Computed values

* GaN(0001) with NH2 on three in four of the top Ga atoms and NH3 on the rest, recoil ejection of NH3 from the surface, kick along the outward normal to the group NH3 as a whole, which has 1 N-Ga bond to the surface and whose N lies 0.55 Å below the highest atom, 1.05 nm² cell at 0 K, one trajectory after a recoil of 2.521 eV: r²SCAN molecular dynamics (remark: may be off, as the trajectory didn't conserve energy well) force pulling the NH3 back (at 10.3 fs) 1.79 eV/Å, force pulling the NH3 back (at 23.8 fs) 1.15 eV/Å, force pulling the NH3 back (at 40.3 fs) 0.43 eV/Å, force pulling the NH3 back (at 59.8 fs) 0.23 eV/Å, force pulling the NH3 back (at 82.3 fs) 0.19 eV/Å, force pulling the NH3 back (at 107.8 fs) 0.09 eV/Å